crystal & system & theory & remark & result \\
\hline
clean NiAl(110) & surface Ni atom (bonded to 6 Al and 4 Ni, and to Sn of the adsorbate; 0.1 Å below the adsorbate-free surface's top heavy atom) beside intact adsorbed Sn(NMe2)4, coverage 1.08 per nm² & RPBE ΔSCF on r2SCAN+rVV10 geometries & its lab check passed, but had no case like this; partly dissociated, with a bond stretched by over 18% & binding energy Eb of the nickel 2p3/2 level with respect to the Fermi energy after calibration to one experimental line 852.96 eV; ΔEB(Ni 2p3/2) relative to the substrate line 0.09 eV \\
bare NiSi(010), in the setting Pnma, whose b is the shortest axis & surface Ni atom (bonded to H and 5 Si, and to Si of the adsorbate; 0.2 Å above the adsorbate-free surface's top heavy atom) beside intact adsorbed SiH4, coverage 0.89 per nm² & r2SCAN ΔSCF on r2SCAN+rVV10 geometries & its lab check passed, but had no case like this; the thin slab distorts; the surface is metastable, as it has a lower form; its calibration, in a metal, may not carry over; at best metastable, as a reacted form is lower & binding energy Eb of the nickel 2p3/2 level with respect to the Fermi energy after calibration to one experimental line 853.23 eV \\